A surface O atom (bonded to H and Al, and to Si of the adsorbate; donating an H bond to Cl; 0.2 Å above the adsorbate-free surface's top heavy atom) beside reacted SiCl4 (split into Cl3Si (on O) and Cl (on Al)) on hydroxylated α-Al2O3(1-102), with 4.1 terminal OH and 4.1 bridging OH per nm² (coverage 0.82 per nm²) was studied in r²SCAN+rVV10 (remark: other products may be lower), where its internuclear distance of the oxygen-hydrogen bond equals 1.07 angstrom, its internuclear distance of the oxygen-aluminum bond equals 1.96 angstrom, its O–Si(ads) bond length equals 1.63 angstrom and its donated H-bond length (H···Cl) equals 1.73 angstrom.